Computed values

Pt<sub>5</sub>NiFe<sub>4</sub> [P4/mmm, tetragonal] | r2SCAN meta-GGA | worst-axis resistivity scaling figure of merit ρ<sub>0</sub> × λ 16.5 ×10⁻¹⁶ Ω m² | spin polarization P of the electric current 47 %
GaPtScSi [Cmc2<sub>1</sub>, orthorhombic] | r2SCAN meta-GGA | worst-axis resistivity scaling figure of merit ρ<sub>0</sub> × λ 24.3 ×10⁻¹⁶ Ω m²
MnIn2Cr2S6 [C2/m] | r2SCAN meta-GGA | worst-axis resistivity scaling figure of merit ρ<sub>0</sub> × λ 424 ×10⁻¹⁶ Ω m²
Pd<sub>3</sub>MgAs<sub>2</sub> [C2/m, monoclinic] | r2SCAN meta-GGA | worst-axis resistivity scaling figure of merit ρ<sub>0</sub> × λ 41.9 ×10⁻¹⁶ Ω m²
LaMgNi2Ge2 [P-3m1] | r2SCAN meta-GGA | worst-axis resistivity scaling figure of merit ρ<sub>0</sub> × λ 19.2 ×10⁻¹⁶ Ω m²
Cu3Sn [P63/mmc] | r2SCAN meta-GGA | worst-axis resistivity scaling figure of merit ρ<sub>0</sub> × λ 10.7 ×10⁻¹⁶ Ω m²
CuPdRh<sub>2</sub>Sc<sub>4</sub> [R-3m, rhombohedral] | r2SCAN meta-GGA | worst-axis resistivity scaling figure of merit ρ<sub>0</sub> × λ 11.6 ×10⁻¹⁶ Ω m²
Sr2PtAl3 [P63/mmc] | r2SCAN meta-GGA | worst-axis resistivity scaling figure of merit ρ<sub>0</sub> × λ 46.2 ×10⁻¹⁶ Ω m²
ordered BaIn<sub>1.5</sub>Ga<sub>0.5</sub> [Cm, monoclinic] | r2SCAN meta-GGA | worst-axis resistivity scaling figure of merit ρ<sub>0</sub> × λ 86.3 ×10⁻¹⁶ Ω m²
Bi<sub>2</sub>PtSr<sub>2</sub> [C2/m, monoclinic] | r²SCAN+rVV10 | worst-axis resistivity scaling figure of merit ρ<sub>0</sub> × λ 58.8 ×10⁻¹⁶ Ω m² | spin polarization P of the electric current 9 %
In<sub>5</sub>Th<sub>3</sub> [Cmcm, orthorhombic] | r2SCAN meta-GGA | worst-axis resistivity scaling figure of merit ρ<sub>0</sub> × λ 36.5 ×10⁻¹⁶ Ω m²
GaNi<sub>2</sub>Sc<sub>4</sub>Ge<sub>4</sub> [C2/m, monoclinic] | r2SCAN meta-GGA | worst-axis resistivity scaling figure of merit ρ<sub>0</sub> × λ 58.3 ×10⁻¹⁶ Ω m²
Y<sub>8</sub>Ge<sub>3</sub>Te<sub>4</sub>S [R-3m, rhombohedral] | r²SCAN+rVV10 | worst-axis resistivity scaling figure of merit ρ<sub>0</sub> × λ 34.8 ×10⁻¹⁶ Ω m²
In<sub>2</sub>PtHf<sub>6</sub> [P-62m, hexagonal] | r2SCAN meta-GGA | worst-axis resistivity scaling figure of merit ρ<sub>0</sub> × λ 56.1 ×10⁻¹⁶ Ω m²
Ga<sub>12</sub>Pt<sub>7</sub>La<sub>2</sub> [P-6, hexagonal] | r2SCAN meta-GGA | worst-axis resistivity scaling figure of merit ρ<sub>0</sub> × λ 61.0 ×10⁻¹⁶ Ω m²
Ir<sub>2</sub>Mg<sub>3</sub>Ca<sub>4</sub> [C2/m, monoclinic] | r2SCAN meta-GGA | worst-axis resistivity scaling figure of merit ρ<sub>0</sub> × λ 32.9 ×10⁻¹⁶ Ω m²
Ag2AuSbTe4 [P2/m] | r²SCAN+rVV10 | worst-axis resistivity scaling figure of merit ρ<sub>0</sub> × λ 46.8 ×10⁻¹⁶ Ω m²
YCo2Rh2B4 [P42mc] | r2SCAN meta-GGA | worst-axis resistivity scaling figure of merit ρ<sub>0</sub> × λ 88.2 ×10⁻¹⁶ Ω m²
Rh<sub>5</sub>La<sub>2</sub>As<sub>2</sub> [P4/mmm, tetragonal] | r2SCAN meta-GGA | worst-axis resistivity scaling figure of merit ρ<sub>0</sub> × λ 31.6 ×10⁻¹⁶ Ω m²
Zn<sub>3</sub>Ca [Cmcm, orthorhombic] | r2SCAN meta-GGA | worst-axis resistivity scaling figure of merit ρ<sub>0</sub> × λ 15.4 ×10⁻¹⁶ Ω m²
La<sub>3</sub>As<sub>2</sub>Te [P-3m1, trigonal] | r²SCAN+rVV10 | worst-axis resistivity scaling figure of merit ρ<sub>0</sub> × λ 71.4 ×10⁻¹⁶ Ω m²
Au6Zn8In [R-3] | r2SCAN meta-GGA | worst-axis resistivity scaling figure of merit ρ<sub>0</sub> × λ 13.5 ×10⁻¹⁶ Ω m²
Ga<sub>2</sub>ZnLa<sub>3</sub> [P4/mmm, tetragonal] | r2SCAN meta-GGA | worst-axis resistivity scaling figure of merit ρ<sub>0</sub> × λ 23.7 ×10⁻¹⁶ Ω m²
IrRuFe [Imm2, orthorhombic] | r2SCAN meta-GGA | worst-axis resistivity scaling figure of merit ρ<sub>0</sub> × λ 15.0 ×10⁻¹⁶ Ω m²
Zr2Re [P42/mnm] | r2SCAN meta-GGA | worst-axis resistivity scaling figure of merit ρ<sub>0</sub> × λ 25.4 ×10⁻¹⁶ Ω m²
ZnNiSc [Cmcm, orthorhombic] | r2SCAN meta-GGA | worst-axis resistivity scaling figure of merit ρ<sub>0</sub> × λ 13.1 ×10⁻¹⁶ Ω m²
ErCuSi [P63/mmc] | r2SCAN meta-GGA | worst-axis resistivity scaling figure of merit ρ<sub>0</sub> × λ 63.6 ×10⁻¹⁶ Ω m²
TaSi<sub>2</sub> [I4/mmm, tetragonal] | r2SCAN meta-GGA | worst-axis resistivity scaling figure of merit ρ<sub>0</sub> × λ 15.6 ×10⁻¹⁶ Ω m²
Cu<sub>2</sub>Pd<sub>4</sub>La<sub>3</sub> [C2/m, monoclinic] | r2SCAN meta-GGA | worst-axis resistivity scaling figure of merit ρ<sub>0</sub> × λ 35.8 ×10⁻¹⁶ Ω m²
Ru<sub>5</sub>Mg<sub>4</sub>P<sub>2</sub> [Pbam, orthorhombic] | r2SCAN meta-GGA | worst-axis resistivity scaling figure of merit ρ<sub>0</sub> × λ 35.6 ×10⁻¹⁶ Ω m²
Sn<sub>3</sub>In<sub>2</sub>ZnAu<sub>4</sub> [P3m1, trigonal] | r2SCAN meta-GGA | worst-axis resistivity scaling figure of merit ρ<sub>0</sub> × λ 35.2 ×10⁻¹⁶ Ω m²
Ba8Pt3Au2 [C2/m] | r2SCAN meta-GGA | worst-axis resistivity scaling figure of merit ρ<sub>0</sub> × λ 87.2 ×10⁻¹⁶ Ω m²